DFT results

Within r²SCAN+rVV10 shifted to the HSE06 gap, RbNa4Br5 (C2/m, monoclinic) is found to have a direct optical absorption onset E_onset at 1 μm⁻¹ of 5.37 eV, a theoretical absorption onset relative to the band gap of 0.02 eV, a direct optical absorption onset E_onset at 10 μm⁻¹ of 6.13 eV, a direct contribution to the absorption coefficient at 589 nm of 0.00 per μm and an ideal solar cell efficiency for a 0.5 μm thick absorber with direct absorption only of 0.0 %.